First-principles data

Rh<sub>2</sub>CdIn in P4/mmm was studied in HSE03, where its density of states within about 0.2 eV of the Fermi level equals 0.313 states/eV per atom and its mean Fermi velocity equals 6.559 10⁵ m/s.